V_O–2F complex near the a-SiO2/β-Ga2O3(-201) interface, β-Ga2O3, d = 1.0 Å from interface 1 / r²SCAN (remark: one site in one model; not checked against measurements) / binding energy (positive if bound) relative to 2 separate atoms of interstitial F 6.3 Å into the β-Ga2O3 (Fermi level at the VBM of β-Ga2O3): 5.73 eV / binding energy (positive if bound) relative to 2 separate atoms of interstitial F 6.3 Å into the β-Ga2O3 (Fermi level at mid-gap of β-Ga2O3): 5.73 eV / binding energy (positive if bound) relative to 2 separate atoms of interstitial F 6.3 Å into the β-Ga2O3 (Fermi level at the CBM of β-Ga2O3): 2.77 eV